Calculated properties

| Crystal | Space group | Case | Functional | Remark | Result |
|---|---|---|---|---|---|
| trigonal ordered MoS0.5Se1.5 | P3m1 | As_S center, substitution level 1/4 | r2SCAN+D3(BJ) | - | lattice constant a 3.288 Å; length of lattice vector c 12.67 Å; avg. dopant–NN distance (3 neighbors) 2.521 Å; relative change in mean atomic volume -0.180 % |
| tetragonal ordered Ga0.8Al0.2P | I-4m2 | - | mBJ | - | calculated largest gap near E_F 2.365 eV; calculated HOMO-LUMO energy gap ΔE_HL 2.365 eV |
| orthorhombic ordered Ta0.75Nb0.25 | Cmmm | - | PET-OMAD-S (machine-learned potential) | - | bulk elastic modulus 168 GPa |
| rhombohedral Ga2S3 (gallium(III) sulfide) | R-3 | (11-20) facet, film thickness 12.4 Å | r2SCAN meta-GGA | doubtful: the cells may differ in a second way, such as a distortion that only some of them made, so their differences needn't come from the stated change | electron affinity 4.56 eV |